DFT results

Ge(NH3)Br2 [Cm, No. 8] by r2SCAN+rVV10 => V/N 18.1 Å^3/atom
CsAgCl2 [Cmcm, No. 63] by DFT (r2SCAN) => static k value 8.3
PdAs [Pm-3m, No. 221] by DFT (r2SCAN) => bandwidth of hyperbolic dispersion 0.00 eV, chroma C* 8, lightness L* 76, a* (CIE 1976 L*a*b*) 6, colour coordinate b* 6, lowest principal plasma energy 8.19 eV
KCuZrSe3 [Cmcm, No. 63] by r2SCAN, of the electrons alone, at long wavelengths => birefringence 1.138, index of refraction 2.998
La2Al2I [P63/mmc, No. 194] by PBEsol, fully quasi-harmonic => mean linear thermal expansion coefficient at 300 K (full QHA, PBEsol) 13.9 10⁻⁶/K
Ca2CdAs2 [Cmc21, No. 36], temperature: 300 by Boltzmann equation in PET-MAD, on a structure that the potential relaxed and DFT didn't => coherence fraction κ_C/κ_L at 300 K (MLIP, BTE) 11 %, proportion of heat-carrying phonon scattering due to 4-phonon interactions at 300 K (Peierls-Boltzmann equation, machine-learning force field) 7 %, phonon mean free path at which the normalized cumulative κ_L reaches 0.5 (BTE with an MLFF, T = 300 K) 22.6 nm
LiMn2Ni2P12 [Cm, No. 8], non-spin-polarized by DFT (r2SCAN) => V/N 14.0 Å^3/atom
RhGa3 [P42/mnm, No. 136] by r2SCAN, from the Fermi surface => direction-averaged plasma frequency 1.81 eV
ordered Hf0.5Zr0.5Tc [Fm-3m, No. 225] by DFT (r2SCAN) => magnetic moment 0.00 Bohr magnetons per atom
K4BaP2Se [I4/mcm, No. 140] by hybrid DFT (HSE06) => theoretical VBM–CBM gap 0.91 eV
TlBiTe2 [R-3m, No. 166] by DFT (r2SCAN) => ε_∞ 23.30
BaHgO2 [R-3m] by hybrid DFT (HSE06) => theoretical VBM–CBM gap 3.99 eV